Simulation summary

With HSE06, we obtain for NaAsS2 in C2/c a shortest interatomic contact of 2.242 Å. Calculations on V5Mo7 in C2/m with r2SCAN yield a shortest interatomic contact of 2.622 Å. Calculations on SrCuNiF6 in C2 with HSE06 yield a shortest interatomic contact of 1.941 Å. With r2SCAN, we obtain for Ag$_3$Au$_8$ in C2/m a shortest interatomic contact of 2.896 Å. With PBEsol, we obtain for Ce$_4$N$_2$Se$_3$ in C2/c a shortest interatomic contact of 2.281 Å. Calculations on Y$_6$SiTe$_3$S$_2$ in C2/m with r2SCAN yield a shortest interatomic contact of 2.783 Å. Calculations on CrTi$_2$HfC$_4$ in C2/m with r2SCAN yield a shortest interatomic contact of 2.120 Å. With PBEsol, we obtain for TiNd$_2$MgO$_6$ in P2$_1$/c a shortest interatomic contact of 1.951 Å.